compound  space group  case  functional  off-diagonal share of the lattice thermal conductivity at room temperature in an MLIP-based BTE calculation [%]  Γ_4ph/Γ_total of heat-carrying modes (300 K, BTE, ML potential) [%]  phonon mean free path at 50% cumulative lattice thermal conductivity at room temperature (BTE, machine-learning potential) [nm]  lattice contribution to the a-axis thermal conductivity at room temperature (MLFF + BTE) [W/mK]  κ_ph,b (300 K, MLIP + BTE) [W/mK]  lattice thermal conductivity along the c axis at room temperature (BTE, MLIP) [W/mK]
cubic Ba2MnWO6  Fm-3m  temperature: 300, grain: 50  Boltzmann equation in PET-OMat, on a structure that the potential relaxed and DFT didn't  5.77  15.5  19.0  4.31  4.31  4.31
rhombohedral Ga5O3(BO3)3  R-3c  temperature: 300  Boltzmann equation in PET-MAD, on a structure that the potential relaxed and DFT didn't  14.10  11.1  27.5  5.00  5.00  4.14